crystal; space group; system; method; remark; result
Mg3SSeTe; Imm2, No. 44; -; DFT (PBEsol); -; "density ρ 3.192 g/cc; average nearest-neighbor distance 2.559 Å; cell parameter a 4.273 Å; length of lattice vector b 4.277 Å; lattice constant c 17.74 Å; mean distance d_avg of the 4 nearest atoms from the Mg site 2.603 Å"
SnPt2S4Se2; P3m1; +1.5% biaxial strain in the (0001) plane; HSE06+D3; -; "cell parameter a 3.673 Å; lattice constant c 16.28 Å; density ρ 6.942 g/cc; average nearest-neighbor distance 2.480 Å; d_min(Sn–first shell) 2.566 Å; longest Sn–X distance (X = first-shell neighbor) 2.660 Å"
Li3NbS2Se2; Cmm2; +1.6% biaxial strain in the (100) plane; DFT (PBEsol); -; "strain energy Es 0.716 meV per atom; average in-plane normal stress (+ tensile, − compressive) 0.314 GPa"
C4Cl6; C2/m, No. 12; at 6 gigapascals; r2SCAN meta-GGA; -; calculated band-gap energy 3.75 eV
Mg2ZnAl; P4mm; -; DFT (PBEsol); without LO-TO splitting; ω_max(Γ) 254 cm⁻¹
PdPtCoFe; Pmmm, No. 47; -; DFT (PBEsol); -; volume per atom 13.0 Å³ per atom
Zn3Mg3S2Se4; P3m1, No. 156; -; r2SCAN meta-GGA; -; electron band mass 0.18 mₑ
Rh8Ga; I4/mmm; -; DFT (PBEsol); -; volume per atom 13.6 Å³ per atom